r2SCAN+U run on NaAgNpBr6 (space group P-31c, No. 163) finished: calculated minimum direct band gap = 1.65 eV, calculated E_g^SOC = 1.58 eV